{"compound": "(11-20)-oriented α-AlF3", "system": "reaction Al(CH3)2* + F* + Al(CH3)3(g) → Al(CH3)3* + AlF(CH3)2(g) at a top Al atom (originally bonded to 5 F), lateral cell area of 1.39 nm²", "method": "RPBE//r²SCAN+rVV10", "remark": "not checked against measurements; a state may be metastable; includes a rearrangement of the surface", "reaction energy of the ligand's uptake [eV]": 0.59}
{"compound": "amorphous Al2O3 (7.2 F nm⁻²)", "system": "reaction Al(C2H5)* + F* + C2H6(g) → Al(C2H5)2* + HF(g) at a top Al atom (originally bonded to 2 O and 2 F), lateral cell area of 1.11 nm²", "method": "r²SCAN+rVV10", "remark": "not checked against measurements; a state may be metastable; one patch of a glass that a learned potential made; the surface is metastable, as it has a lower form", "reaction energy of the ligand's uptake [eV]": 2.49}
{"compound": "chlorinated monoclinic HfO2(-111), with 9.2 Cl per nm²", "system": "reaction Hf(C2H5)* + Cl* + C2H6(g) → Hf(C2H5)2* + HCl(g) at a top Hf atom (originally bonded to 4 O and 3 Cl), 1.31 nm² cell", "method": "HSE06-D3(BJ)//r²SCAN+rVV10", "remark": "not checked against measurements; includes the strain of a crowded layer; may include a rearrangement of the surface", "reaction energy of the ligand's uptake [eV]": 2.09}
{"compound": "clean monoclinic ZrO2(-111) surface", "system": "reaction Zr(CH3COO)* + CH3COOH(g) → Zr(CH3COO)2* + H* (on O) at a top Zr atom (originally bonded to 6 O), lateral cell area of 1.33 nm²", "method": "ωB97M-V//r²SCAN+rVV10", "remark": "not checked against measurements; a state may be metastable", "reaction energy of the ligand's uptake [eV]": -2.20}
{"compound": "YF3(010) slab", "system": "reaction Y* + TMEDA(g) → Y(TMEDA)* (TMEDA = tetramethylethylenediamine) at a top Y atom (originally bonded to 8 F), lateral cell area of 1.66 nm²", "method": "HSE06-D3(BJ)//r²SCAN+rVV10", "remark": "not checked against measurements", "reaction energy of the ligand's uptake [eV]": -1.29}
{"compound": "HfF4(100)", "system": "reaction Hf(C2H5)* + F* + C2H6(g) → Hf(C2H5)2* + HF(g) at a top Hf atom (originally bonded to 6 F), 1.52 nm² cell", "method": "ωB97M-V//r²SCAN+rVV10", "remark": "not checked against measurements", "reaction energy of the ligand's uptake [eV]": 2.77}
{"compound": "amorphous HfF4", "system": "reaction Hf* + F* + HI(g) → HfI* + HF(g) at a top Hf atom (originally bonded to 6 F), 1.39 nm² cell", "method": "rev-vdW-DF2//r²SCAN+rVV10", "remark": "not checked against measurements; one site of one small amorphous model", "reaction energy of the ligand's uptake [eV]": 0.37}
{"compound": "(100) crystal plane of beta-phase ZrF4, as a surface", "system": "reaction Zr* + CO(g) → Zr(CO)* at a top Zr atom (originally bonded to 6 F), lateral cell area of 1.54 nm²", "method": "rev-vdW-DF2//r²SCAN+rVV10", "remark": "not checked against measurements", "reaction energy of the ligand's uptake [eV]": -0.35}
{"compound": "fluorinated ZnO(10-10) in the wurtzite structure, 11.9×10¹⁴ F/cm²", "system": "reaction Zn* + F* + HCOOH(g) → Zn(HCOO)* + HF(g) at a top Zn atom (originally bonded to 4 F and 1 O), lateral cell area of 1.34 nm²", "method": "rev-vdW-DF2//r²SCAN+rVV10", "remark": "not checked against measurements; the surface is metastable, as it has a lower form", "reaction energy of the ligand's uptake [eV]": -0.12}
{"compound": "MgF2(110) slab", "system": "reaction Mg* + PMe3(g) → Mg(PMe3)* at a top Mg atom (originally bonded to 5 F), lateral cell area of 1.58 nm²", "method": "rev-vdW-DF2//r²SCAN+rVV10", "remark": "not checked against measurements", "reaction energy of the ligand's uptake [eV]": -1.24}
{"compound": "GaF3 (amorphous)", "system": "reaction GaCl* + F* + SiCl4(g) → GaCl2* + SiFCl3(g) at a top Ga atom (originally bonded to 5 F), lateral cell area of 1.39 nm²", "method": "rev-vdW-DF2//r²SCAN+rVV10", "remark": "not checked against measurements; a state may be metastable; one site of one small amorphous model", "reaction energy of the ligand's uptake [eV]": -0.60}
{"compound": "surface-fluorinated β-Ga2O3(010), 11.6 F nm⁻²", "system": "reaction Ga(hfac)2* + F* + Hhfac(g) → Ga(hfac)3* + HF(g) at a top Ga atom (originally bonded to 3 F and 2 O), lateral cell area of 1.37 nm²", "method": "r²SCAN+rVV10", "remark": "not checked against measurements; a state may be metastable; crowded by its periodic images; the surface is metastable, as it has a lower form", "reaction energy of the ligand's uptake [eV]": 0.74}